Computed values

pristine Mo(110), ordered monolayer of the carboxylic acid C12H24O3 (R-COOH → RCOO* + ½ H2, R = 11-hydroxyundecyl), 2-molecule cell, 4.09 molecules/nm² / rev-vdW-DF2 (remark: this kind of calculation missed its lab check; such changes were mostly too negative; a carboxylate has bent over, and binds through its carbon too) / overlayer-induced change in work function ΔW -1.32 eV
a-SiO$_2$ with an OH site density of 4.1 sites/nm², reaction O-[C8H11O2Si]* + Ru(EtCp)2 → O-Ru(EtCp)* + [C8H11O2Si]EtCp (Ru(EtCp)2 = bis(ethylcyclopentadienyl)ruthenium) at a full inhibitor layer of trimethoxy(phenyl)silane (bound by SiPh(OMe)3 + H* → SiC8H11O2* + CH4O; 2.1 per nm²), less one molecule per cell,, supercell area of 1.45 nm² / optB88-vdW//r²SCAN+rVV10 (remark: not checked against measurements; one patch of a glass that a learned potential made; the reference layer relaxed to a lower form; the slab has a lower form) / E(adsorbed products) − E(separated reactants) 2.56 eV / E(separated products) − E(separated reactants) 3.58 eV
TiSi$_2$ in #70, Au$_\text{Si}$ / PBEsol on r²SCAN geometries (remark: not checked against measurements) / Au impurity formation energy, referenced to bulk Au and bulk Si 1.83 eV
wurtzite BeO, Cl$_\text{i}$, ground-state configuration along the migration path / DFT-PBEsol (remark: a rival form or path lies close; not checked against measurements) / V$_{rel}$ (q = -1, E$_F$ = VBM) 26.9 Å3 / relaxation volume of the defect with charge -1, electron chemical potential at the CBM 19.2 Å3